HSE06 gives the N_{O}-N_{O} complex in C-type yttrium sesquioxide (charge +1, spin 1/2, about C2 symmetry, nucleus: Y with 4 O at 2.25 Å and 2 N at 2.27 Å, 2.27 Å from the atom with the most spin) (remark: the isotropic part lacks core polarization) an isotropic HFCC of ⁸⁹Y of 5.50 MHz and an A_dip(⁸⁹Y) (A∥ = A_iso + 2A_dip) of -0.23 MHz.